Crystal  Space group  Functional  Remark  Formation energy from the elements [eV atom⁻¹]
SrCuGa₃  #107  HSE06  -  -0.39
TaReS₂Se₂  #156  r2SCAN+rVV10  -  -0.69
Ag₄Au₂TaNbS₈  #115  PBEsol  -  -0.45
Hf₄N₂AsSb  #187  mBEEF  -  -1.20
TaNbCu₂Si₄  #99  optPBE-vdW  -  -0.31
HfIn5  Cmmm  r2SCAN  -  -0.02
TiTaAlC  #187  SCAN+rVV10  doubtful: it includes the strain energy of another functional's geometry  -0.73
Mg₃HgTe₄  #65  SevenNet-l3i5 (machine-learned potential)  -  -0.58